| crystal | system | theory | ground-state QTAIM charge of C [e] | Bader charge on core-ionised C, counting the hole's positive charge [e] | increase in the adsorbate's Bader electron population with the core hole (an overestimate of the charge transfer) |
|---|---|---|---|---|---|
| Co(0001) (clean surface) | C atom (bonded to H and 2 C, and to 2 Co of the surface) of intact adsorbed benzotriazole, θ = 1.19 nm⁻² | r2SCAN on r2SCAN+rVV10 geometries | -0.14 | -1.23 | 0.88 |